Calculated properties

Formula	Case	Method	Remark	Reaction enthalpy at 298 K [eV]
reaction Ir(EtCp)(chd)(g) + 9/2 CH3CH2OH(g) → Ir(s) + 9/2 CH3CHO(g) + 13/2 C2H4(g)	chd: 1,3-cyclohexadiene	ωB97M-V with measured sublimation enthalpies	this method missed its lab check	4.81
solid molybdenum formation via MoCl5(g) + 5/4 CH3OH(g) → Mo(s) + 5/4 CO(g) + 5 HCl(g)	-	CCSD(T) with measured sublimation enthalpies	-	0.17
reaction Ru(CH3)Cp(CO)2(g) + 1/3 CH3OH(g) + 37/6 O2(g) → Ru(s) + 19/3 CO2(g) + 2 CO(g) + 14/3 H2(g)	-	ωB97M-V with measured sublimation enthalpies	this method missed its lab check	-25.05
overall reaction RhCl(CO)2(g) + (1/6) Al(CH3)3(g) → Rh(s) + (1/6) AlCl3(g) + (1/2) CH3Cl(g) + 2 CO(g)	-	ωB97M-V with measured sublimation enthalpies	this method missed its lab check	-1.12
reaction Ni(tmeda)Cl2(g) + H2(g) → Ni(s) + tmeda(g) + 2 HCl(g)	tmeda: tetramethylethylenediamine	ωB97M-V with measured sublimation enthalpies	this method missed its lab check	1.15
reaction Co(Me-amd)2(g) → Co(s) + 2 CH3CN(g) + 2 HCN(g) + H2(g) + 2 CH4(g)	Me-amd: N,N'-dimethylacetamidinate	ωB97M(2) with measured sublimation enthalpies	the same calculation in ωB97M-V missed its lab check	1.37
reaction Ni(CH2CHCH2)Cp(g) + SiH3CH3(g) → NiSi(s) + CpH(g) + CH3CHCH2(g) + 1/2 H2(g) + CH3(g)	-	ωB97M-V with measured sublimation enthalpies and rev-vdW-DF2's formation energy of the solid	this method missed its lab check	-0.60
Ni(CH2CHCH2)2(g)/Si2H6(g) process that deposits one formula unit of solid NiSi2 and evolves 3 C2H2(g) and 5 H2(g)	-	ωB97M(2) with measured sublimation enthalpies and rev-vdW-DF2's formation energy of the solid	the same calculation in ωB97M-V missed its lab check	4.82